Simulation summary

When In2B2P3As [P3m1] is calculated with OFR2 (remark: doubtful), the density of states within about 0.2 eV of the Fermi level is 0.323 states/eV per atom.
When NbCo2NiSi5 [P3m1] (+1.5% uniaxial strain along [1-100]) is calculated with HSE06, the density of states within about 0.2 eV of the Fermi level is 0.156 states/eV per atom.
When TiTaGe2Si2 [F222] is calculated with r²SCAN+SOC, the density of states within about 0.2 eV of the Fermi level is 0.282 states/eV per atom.
We ran TASK on WVS4 [Cm] and found that its density of states within about 0.2 eV of the Fermi level is 0.397 states/eV per atom.
When VMoBr6 [R-3] is calculated with MVS, the density of states within about 0.2 eV of the Fermi level is 0.451 states/eV per atom, the spin polarisation near the Fermi level is 100 % and the largest spin moment on one atom is 2.488 μB.
When AgCeCu2 [P63/mmc] is calculated with PBEsol (remark: doubtful: the average over energy may be far from the value at the Fermi level itself, and can even change the other way), the density of states within about 0.2 eV of the Fermi level is 2.026 states/eV per atom.
When Co2AgCu3 [P4/mmm] is calculated with r²SCAN+rVV10, the density of states within about 0.2 eV of the Fermi level is 0.455 states/eV per atom, the spin polarisation near the Fermi level is -43.18 % and the largest spin moment on one atom is 1.943 μB.
When Mn2MoN [R-3m] is calculated with LDA (remark: not the ground state), the density of states within about 0.2 eV of the Fermi level is 1.023 states/eV per atom, the mean Fermi velocity is 2.841 10⁵ m/s, the spin polarisation near the Fermi level is 7.21 % and the largest spin moment on one atom is 1.227 μB.
When NbRuIrCu [Pmmm] (+1.2% biaxial strain in the (001) plane) is calculated with PBEsol, the density of states within about 0.2 eV of the Fermi level is 0.898 states/eV per atom, the mean Fermi velocity is 2.973 10⁵ m/s, the energy relative to the unstrained cell is 4.146 meV/atom and the mean in-plane stress, positive in tension is 4.227 GPa.
When Co3Ge2S2 [R-3m] is calculated with r2SCAN, the density of states within about 0.2 eV of the Fermi level is 0.304 states/eV per atom, the spin polarisation near the Fermi level is 90.00 % and the largest spin moment on one atom is 0.389 μB.
We ran HSE12 on MnCo2Al [Fm-3m] and found that its density of states within about 0.2 eV of the Fermi level is 0.233 states/eV per atom, its spin polarisation near the Fermi level is 0.96 % and its largest spin moment on one atom is 4.108 μB.
We ran N12 on Ti2SnN [P63/mmc] (-1% biaxial strain in the (0001) plane) and found that its density of states within about 0.2 eV of the Fermi level is 0.779 states/eV per atom, its energy relative to the unstrained cell is 2.757 meV/atom and its mean in-plane stress, positive in tension is -2.087 GPa.
We ran LDA on Mn4N [Pm-3m] (+1.6% uniaxial strain along [111]) and found that its density of states within about 0.2 eV of the Fermi level is 0.933 states/eV per atom, its spin polarisation near the Fermi level is 55.20 %, its largest spin moment on one atom is 2.656 μB, its energy relative to the unstrained cell is 3.057 meV/atom and its uniaxial stress, positive in tension is 6.231 GPa. In the lab, unstrained Mn4N (Pm-3m) shows an ordered moment of 3.9 μB (for Mn, corner site, neutron diffraction).
We ran LDA on ordered In1.5Ga0.5S2Te [Cm] and found that its density of states within about 0.2 eV of the Fermi level is 0.101 states/eV per atom.
When Hf2Ir2Co2InPb [P-4m2] is calculated with WC, the density of states within about 0.2 eV of the Fermi level is 0.358 states/eV per atom, the spin polarisation near the Fermi level is 46.08 % and the largest spin moment on one atom is 1.276 μB.
When ordered In0.5Al0.5P0.5Sb0.5 [P21/m] (+2% biaxial strain in the (001) plane) is calculated with SG4, the density of states within about 0.2 eV of the Fermi level is 0.341 states/eV per atom.